Compound & Method & Remark & Energy of substitutional B relative to the lowest-energy B configuration there [eV] & Energy penalty for interstitial occupancy by B relative to its most stable state there [eV] \\
\hline
B diffusion along the Σ13 (31-40)[0001] symmetric tilt grain boundary in hcp Ru & RPBE & the same calculation in r2SCAN missed its lab check & 0.61 & 0.00 \\